Simulation summary

The band of the antisymmetric C-H stretch of CH2 bonded to two C (one mode per cell) at the reacting site before the step O-H* + O-Ru(EtCp)* → (O)2Ru* + EtCpH (earlier: Ru(EtCp)(dmpd) binds at O-H and loses dmpd as Hdmpd; dmpd = 2,4-dimethylpentadienyl) on amorphous SiO2 with 4.1 OH per nm² (1.5 nm² cell) was studied in r²SCAN+rVV10 (remark: not checked against measurements; one small patch, and a learned potential made the glass), where its surface-normal component of the infrared intensity per cell equals 0.7 km/mol.